DFT results

Q: What does r2SCAN give for a nearest-neighbor Al_Si–Si_N pair in β-Si3N4 (No. 176) (q = +2, point group C1)?
A: The mean separation of the defect's aluminum atom from 2 neighbouring nitrogen atoms is 1.804 Å and the total spin magnetic moment is 0 μB.